Calculated properties

ordered LuTa₀.₅Nb₀.₅O₄ in Immm, No. 71, +1.2% strain applied along the [001] axis by PBEsol -> hole effective mass (harmonic mean over directions) 2.537 m_0, strain-induced change in total energy 1.487 meV/atom, uniaxial stress σ (positive in tension) 3.446 GPa
HfSn2SiO8 in Cmm2, -0.75% uniaxial strain along [010] by r2SCAN+rVV10 -> hole effective mass (harmonic mean over directions) 1.656 m_0
BiSb₅Se₃Te₆, freestanding sheet, -0.75% uniaxial strain along the shortest lattice vector by revPBE+D3(BJ) (remark: doubtful: the k-points may have missed a band edge, or a crossing of bands) -> hole effective mass (harmonic mean over directions) 0.364 m_0
BN (boron nitride) in P6₃/mmc, No. 194, (0001) in-plane biaxial strain of -0.5% by non-SCC DFTB+LJ (tight binding) (remark: doubtful) -> hole effective mass (harmonic mean over directions) 0.947 m_0
GeTiO₃ in R3̄, No. 148, -3% biaxial (0001) strain at constant perpendicular cell length by MS2 -> hole effective mass (harmonic mean over directions) 0.549 m_0
Pd₃Nb₂Te₈ in Pbam, No. 55 by r²SCAN (remark: doubtful: the gap is so narrow that the bands may be inverted) -> hole effective mass (harmonic mean over directions) 0.546 m_0
Sb₂S₃ (antimony sulfide), freestanding sheet, uniaxial strain of +2% in the sheet plane, transverse to the shortest primitive vector by PBEsol (remark: doubtful: the k-points may have missed a band edge, or a crossing of bands) -> hole effective mass (harmonic mean over directions) 1.942 m_0
In7P5As2 in R3m by WC (remark: doubtful: the gap is so narrow that the bands may be inverted) -> hole effective mass (harmonic mean over directions) 0.080 m_0